{"formula": "CoPd₂Ni", "sg": "P-6m2", "xc": "r2SCAN", "DOS near E_F (about ±0.4 eV) [states/eV per atom]": 1.011, "degree of spin polarisation around E_F [%]": -72.04, "largest single-site spin moment (m_max) [μ_B]": 2.191}
{"formula": "Zr3TaC2", "sg": "P-3m1", "xc": "PBEsol", "DOS near E_F (about ±0.4 eV) [states/eV per atom]": 0.772, "G_VRH [GPa]": 49.93, "E_Hill [GPa]": 134.4, "C11 [GPa]": 329.1, "C12 [GPa]": 64.92, "C13 [GPa]": 67.67}
{"formula": "Hf₃Zr₄N₇", "sg": "R3", "xc": "HSE06", "DOS near E_F (about ±0.4 eV) [states/eV per atom]": 0.287}
{"formula": "ZrAuGaSn", "sg": "Pmmm", "case": "neutral antisite Au on the Zr sublattice (Au_{Zr}), simulation box of 32 atoms", "xc": "PBEsol", "DOS near E_F (about ±0.4 eV) [states/eV per atom]": 0.435}